BEEF-vdW run on PtSSe (No. 12), freestanding sheet, layer count 4 finished: electron affinity (EA) = 5.01 eV
r²SCAN run on VSiO3, (001) film, about 10 Å thick (on the ordered crystal's own axes), with Se for the outermost O finished: electron affinity (EA) = 4.77 eV
HSE06 run on CsAlCl4 (Pnma), (100) surface, 17.5 Å film finished: electron affinity (EA) = 1.36 eV
HSE06 run on LuHOSe(010) surface (No. 11), t_film = 7.8 Å finished: electron affinity (EA) = 1.96 eV
HISS run on SnO2(100) surface (No. 62), t_film = 9.2 Å finished: electron affinity (EA) = 5.99 eV; vs measured: SnO2 (P42/mnm): electron affinity = 4.8 eV
HSE06 run on cubic Cs2NaAlF6 (Fm-3m), (110) surface, 12.1 Å film finished: electron affinity (EA) = 1.36 eV
r2SCAN+D3(BJ) run on Bi2Te3, neutral bismuth vacancy defect (VBi) (5-fold site) in a sheet, 30 atoms per supercell finished: electron affinity (EA) = 4.13 eV
PBEsol run on InN(10-10) surface, t_film = 6.1 Å finished: electron affinity (EA) = 4.62 eV; vs measured: InN (P63mc): electron affinity = 5.7 eV
LDA run on Cs2TeCl4Br2(100) surface (No. 139), t_film = 15.1 Å finished: electron affinity (EA) = 4.07 eV
v2-sregTM run on K2RuBr6(001) surface (No. 12), t_film = 11.8 Å finished: electron affinity (EA) = 5.52 eV
TASK run on TaAlN2(11-20) surface (No. 156), t_film = 9.3 Å finished: electron affinity (EA) = 2.45 eV
PBEsol run on MnPt3O8, neutral O vacancy (next to 1 Mn and 2 Pt) in a sheet, 36-atom cell (remark: not the ground state) finished: electron affinity (EA) = 6.12 eV
HSE06+SOC run on RhSbS3, freestanding sheet finished: electron affinity (EA) = 4.50 eV
r2SCAN+D3(BJ) run on MoSSe (Pnnm), sheet, 2 layers finished: electron affinity (EA) = 4.13 eV
PBEsol run on CaFAt, sheet finished: electron affinity (EA) = 2.46 eV
r2SCAN+D3(BJ) run on SrCaI4 (P2/m), sheet, 1 layer finished: electron affinity (EA) = 2.65 eV